DFT results

When a S substitutional on N (S_N) (next to 3 Zr) in Zr₃Si₃N₈ (R3, No. 146) (6.25% S) is calculated with DFT (PBEsol) (remark: doubtful: the moment doesn't fit the electron count, so bands are partly filled on this k-mesh), the total spin magnetic moment of the cell is 0.509 μB and the maximum site-projected spin moment is 0.070 μB. We ran r²SCAN+D4 on a neutral N vacancy in AlN (F-43m) (54-atom cell) and found that its total spin magnetic moment of the cell is 1 μB and its maximum site-projected spin moment is 0.016 μB. When C substituting for N (next to 4 Si) in GeSi5N8 (R-3m) (12.5% C) is calculated with DFT (PBE) (remark: doubtful: the moment doesn't fit the electron count, so bands are partly filled on this k-mesh), the total spin magnetic moment of the cell is 0.649 μB and the maximum site-projected spin moment is 0.131 μB. We ran PBE+D3(BJ) on a neutral Si monovacancy (V_Si) in zincblende silicon carbide (32-atom cell) and found that its total spin magnetic moment of the cell is 2 μB and its maximum site-projected spin moment is 0.216 μB.